When C3H3O2N4I (P-1) is calculated with r²SCAN+rVV10, the formation energy from the elements is 0.07 eV per atom. We ran DFT-r2SCAN on La2Ru2Zn15 (R-3m) and found that its bandwidth of hyperbolic dispersion is 0.00 eV and its average imaginary part of the interband relative permittivity (800–2500 nm) is 60.